Sr4SeS3 (C2/m), self-trapped hole; r2SCAN+rVV10 (remark: no self-trapped carrier was found); trapping energy: 0.00 eV
monoclinic rubidium thorium molybdenum oxide Rb4ThMo4O16 (C2/c, #15), self-trapped hole polaron; r²SCAN; trapping energy: 0.89 eV; height of the level above the top of the valence band: 2.58 eV; energy cost of the lattice distortion: 1.69 eV